Calculated properties

crystal	symmetry	system	theory	remark	CBM effective mass [m_e]
CaNb₂O₆ (calcium metaniobate)	P4₂/mnm, tetragonal	-2.4% biaxial strain in the (001) plane	r2SCAN	-	1.26
Cd₄S₃Te	Cm, monoclinic	at 4 GPa	PBEsol	doubtful: it relaxed to a cell whose proportions differ from the given one's by over 8%	0.11
Na3GaF6	Fm-3m	-	r2SCAN	-	0.57
Si₂GeO₆	C2, monoclinic	-	PBEsol	-	0.52
CsAg3O2	P-3m1	-	PBE	-	1.28
M'-yttrium tantalate	-	+1% biaxial strain in the (010) plane	PBEsol	doubtful: the result may have an error that comes from the set-up or the analysis	1.72
In₂Te₅ (diindium pentatelluride)	I4/m, tetragonal	-	PBE+D3(BJ)	-	0.33
Ga2BP3	Imm2	at 5 GPa	GLLB-SC	-	0.34
CdZnSnO₄	Imma, orthorhombic	-	LDA	-	0.18
HfGeO₄ (hafnium germanate)	Cmmm, orthorhombic	-	PBE	-	0.31
TiSiO4	Cmmm	+1% biaxial strain in the (001) plane, other dimensions held	r2SCAN	-	0.90
Zn₂SSe	P3m1, trigonal	+1% uniaxial strain along [0001]	PBEsol	-	0.13
Sc2InAlO6	R3	+2% biaxial strain in the (0001) plane	LDA	-	0.49
Cu₂Cd₃P₁₀	R3m, rhombohedral	-0.5% uniaxial strain along [1-100]	PBEsol	doubtful	0.23
ScInO₃	R3c, rhombohedral	-	LDA	-	0.40
SnSi₅	Imm2, orthorhombic	at 1 GPa	PBEsol	doubtful: the gap is so narrow that the bands may be inverted	0.26